formula; space group; case; method; remark; result
CHf4N; I41md; (100) facet, 3.8 Å thick; DFT (PBEsol); -; D(E) averaged from about 0.2 eV below to about 0.2 eV above E_F 0.947 states/eV per atom
CaMgAuIn; C2/m; (110) surface, 12.4 Å film; HSE06 hybrid DFT; -; D(E) averaged from about 0.2 eV below to about 0.2 eV above E_F 0.432 states/eV per atom
HfNTa; P4/nmm; (100) facet, 4.9 Å thick; DFT (PBEsol); -; D(E) averaged from about 0.2 eV below to about 0.2 eV above E_F 0.784 states/eV per atom
Ga2Ni5Si; I4/mmm; -; r2SCAN meta-GGA; -; D(E) averaged from about 0.2 eV below to about 0.2 eV above E_F 0.460 states/eV per atom
YTi2Rh3; P4/mmm; (101) surface, 8.8 Å film; DFT (PBEsol); -; D(E) averaged from about 0.2 eV below to about 0.2 eV above E_F 0.896 states/eV per atom
CMo3NTa; Imm2; (100) facet, 6.4 Å thick; DFT (PBEsol); -; D(E) averaged from about 0.2 eV below to about 0.2 eV above E_F 0.666 states/eV per atom
YNi4Ga2Al; R-3m; (11-20) surface, 4.0 Å film; HSE06 hybrid DFT; -; D(E) averaged from about 0.2 eV below to about 0.2 eV above E_F 0.520 states/eV per atom
C3Si2Ta; Cmc21; (110) facet, 4.9 Å thick; DFT (PBEsol); -; D(E) averaged from about 0.2 eV below to about 0.2 eV above E_F 0.396 states/eV per atom
N2ScZr; P4/mmm; -; DFT (PBEsol); -; "D(E) averaged from about 0.2 eV below to about 0.2 eV above E_F 0.223 states/eV per atom; ⟨v_F⟩ 8.884 10⁵ m/s"
CoHfNbSi2; C2/m; (010) facet, 7.6 Å thick; r2SCAN+rVV10; -; D(E) averaged from about 0.2 eV below to about 0.2 eV above E_F 0.713 states/eV per atom
MgNbZn2; P4/mmm; (110) facet, 8.3 Å thick; HSE06 hybrid DFT; doubtful; D(E) averaged from about 0.2 eV below to about 0.2 eV above E_F 0.356 states/eV per atom
TiTa2NbMo4; R-3m; (11-20) surface, 11.3 Å film; r2SCAN meta-GGA; -; D(E) averaged from about 0.2 eV below to about 0.2 eV above E_F 0.881 states/eV per atom
Y2SiSe; I41/amd; (001) surface, 8.6 Å film; r2SCAN+SOC; -; D(E) averaged from about 0.2 eV below to about 0.2 eV above E_F 0.111 states/eV per atom
HfPd2Pt; Cmcm; (001) facet, 4.6 Å thick; DFT (PBEsol); -; D(E) averaged from about 0.2 eV below to about 0.2 eV above E_F 0.555 states/eV per atom
Ag8Cu; R-3; (0001) facet, 20.8 Å thick; HISS; -; D(E) averaged from about 0.2 eV below to about 0.2 eV above E_F 0.228 states/eV per atom
AgCaSr; I4mm; (100) facet, 7.6 Å thick; DFT-LDA; doubtful: the cells may differ in a second way, such as a distortion that only some of them made, so their differences needn't come from the stated change; D(E) averaged from about 0.2 eV below to about 0.2 eV above E_F 0.676 states/eV per atom